First-principles data

Compound; Case; Method; Result
aqueous [YF3(OH)(H2O)2]⁻; distorted octahedral, singlet; ωB97M-V/SMD//B3LYP-D4 with no outer waters; "intrinsic atomic orbital charge on Y 1.41 e; mean intrinsic atomic orbital charge per F ligand -0.68 e; mean intrinsic atomic orbital charge per water ligand 0.14 e; intrinsic atomic orbital charge on the hydroxide ligand -0.64 e; intrinsic atomic orbital charge on the most positive H 0.428 e"
[Y(H3SiO4)(H2O)7]2+ in water; "dodecahedral, singlet, ligand bound by 1 O, protonated at O ×3; ligand, in any protonation state: silicate"; ωB97M-V/SMD//B3LYP-D4 with no outer waters; "intrinsic atomic orbital charge on Y 1.44 e; intrinsic atomic orbital charge on the H3SiO4 ligand -0.53 e; mean intrinsic atomic orbital charge per water ligand 0.16 e; intrinsic atomic orbital charge on the most positive H 0.434 e"
[YF(H2O)7]2+ in water; dodecahedral, S = 0; ωB97M-V/SMD//B3LYP-D4 with no outer waters; "intrinsic atomic orbital charge on Y 1.47 e; intrinsic atomic orbital charge on the F ligand -0.64 e; mean intrinsic atomic orbital charge per water ligand 0.17 e; intrinsic atomic orbital charge on the most positive H 0.434 e"
aqueous [YF3(H2O)4]; capped octahedral, singlet; ωB97M-V/SMD//B3LYP-D4 with no outer waters; "intrinsic atomic orbital charge on Y 1.45 e; mean intrinsic atomic orbital charge per F ligand -0.68 e; mean intrinsic atomic orbital charge per water ligand 0.14 e; intrinsic atomic orbital charge on the most positive H 0.428 e"
[YCl2(H2O)6]+ in aqueous media; dodecahedral, S = 0; ωB97M-V/SMD//B3LYP-D4 with no outer waters; "intrinsic atomic orbital charge on Y 1.23 e; mean intrinsic atomic orbital charge per Cl ligand -0.61 e; mean intrinsic atomic orbital charge per water ligand 0.16 e; intrinsic atomic orbital charge on the most positive H 0.435 e"
YF6³⁻ (aq); octahedral structure, 2S + 1 = 1; ωB97M-V/SMD//B3LYP-D4 with no outer waters; "intrinsic atomic orbital charge on Y 1.36 e; mean intrinsic atomic orbital charge per F ligand -0.73 e"
aqueous [Y(HPO4)(H2O)8]⁺; "capped square antiprismatic, singlet, ligand bound by 1 phosphoryl O, protonated at phosphoryl O; ligand, in any protonation state: phosphate"; ωB97M-V/SMD//B3LYP-D4 with no outer waters; "intrinsic atomic orbital charge on Y 1.41 e; intrinsic atomic orbital charge on the HPO4 ligand -1.47 e; mean intrinsic atomic orbital charge per water ligand 0.13 e; intrinsic atomic orbital charge on the most positive H 0.429 e"